Relaxed structures from a DFT study of the gas-phase ligand exchange TaBr5 + GeH4 → TaHBr4 + GeH3Br

They can include metastable forms and fragments. Learned potentials proposed many of the starting structures.

The products' complex (5 Br, 1 Ge, 4 H and 1 Ta atoms, singlet), relaxed in ωB97X-D3(BJ):
11
pbc="F F F"
Ta 0.265 1.523 -0.658
Br 0.574 3.803 0.035
Br -0.119 -1.244 -1.258
Br -2.179 1.571 -0.423
Br 2.58 0.858 -0.183
Br 0.379 1.449 -3.111
Ge -0.356 -2.016 0.934
H 0.958 -1.687 1.632
H 0.052 0.564 0.776
H -0.577 -3.522 0.762
H -1.578 -1.298 1.493
